DFT results

formula  symmetry  case  functional  remark  result
IrPtCu  P4/nmm  -  HSE06  -  lowest optical phonon frequency at Γ (imaginary shown as negative) 78.30 cm^-1
BeHgS2  No. 8  (001) biaxial strain, ε = -0.75%  PBEsol  -  lowest optical phonon frequency at Γ (imaginary shown as negative) 22.42 cm^-1
In3BN4  No. 215  -  HISS  -  lowest optical phonon frequency at Γ (imaginary shown as negative) 135.8 cm^-1
FrCuS  No. 63  -  r2SCAN  -  lowest optical phonon frequency at Γ (imaginary shown as negative) 26.25 cm^-1; average high-frequency dielectric constant 3.988; mean long-wavelength refractive index 1.997
In4AsBi3  No. 215  at the lattice parameters of Ga4AsBi3  r2SCAN  -  lowest optical phonon frequency at Γ (imaginary shown as negative) -38.55 cm^-1
In3SbS3  Cm  -  PBEsol  -  lowest optical phonon frequency at Γ (imaginary shown as negative) 15.98 cm^-1
BaSr2CaSe4  No. 10  -3% uniaxial deformation along [100]  PBEsol  -  lowest optical phonon frequency at Γ (imaginary shown as negative) 59.81 cm^-1
ScNbMoGa  No. 99  (110) biaxial strain, ε = -0.5%  r2SCAN  -  lowest optical phonon frequency at Γ (imaginary shown as negative) 116.2 cm^-1
B4N2PAs  Pmm2  -  PBEsol  -  lowest optical phonon frequency at Γ (imaginary shown as negative) 198.3 cm^-1
GeSi10C  P3m1  +1.5% biaxial strain in the (11-20) plane, other dimensions held  PBEsol  doubtful: differences from other cells or methods may come from unequal k-meshes, smearings or other settings  lowest optical phonon frequency at Γ (imaginary shown as negative) 65.08 cm^-1
Sc3In2YN6  No. 164  -  PBEsol  -  lowest optical phonon frequency at Γ (imaginary shown as negative) 75.22 cm^-1; average high-frequency dielectric constant 9.795; direction-averaged lattice contribution to the thermal conductivity at 300 K 9.458 W m-1 K-1; lattice thermal conductivity perpendicular to the c axis at 300 K 10.76 W m-1 K-1; directionally averaged lattice thermal conductivity at 300 K without isotope scattering 9.464 W m-1 K-1; mean long-wavelength refractive index 3.130
RhCu4Al3  No. 156  -  PBEsol  -  lowest optical phonon frequency at Γ (imaginary shown as negative) 47.16 cm^-1; phonon-induced electrical resistivity parallel to the basal plane at 300 K 12.65 μΩ cm; phonon-limited resistivity along the c axis at 300 K 11.86 μΩ cm; electron-phonon interaction constant lambda 0.245; electronic mean free path at T = 300 K 11.88 nm
YRu2Ge2  No. 139  -  PBEsol  -  lowest optical phonon frequency at Γ (imaginary shown as negative) 113.2 cm^-1; phonon-induced electrical resistivity parallel to the basal plane at 300 K 27.85 μΩ cm; phonon-limited resistivity along the c axis at 300 K 14.07 μΩ cm; electron-phonon interaction constant lambda 0.334; electronic mean free path at T = 300 K 6.519 nm
LiI (lithium iodide)  No. 164  -  r²SCAN+D3(BJ)  -  lowest optical phonon frequency at Γ (imaginary shown as negative) 47.57 cm^-1
Zr2Ta2SiGe  No. 74  -  PET-OMAD-S (machine-learned potential)  -  lowest optical phonon frequency at Γ (imaginary shown as negative) 49.42 cm^-1
Li2H4O2BrI  No. 25  +0.5% uniaxial deformation along [001]  r²SCAN+D3(BJ)  -  lowest optical phonon frequency at Γ (imaginary shown as negative) 47.35 cm^-1; average high-frequency dielectric constant 3.024; mean long-wavelength refractive index 1.739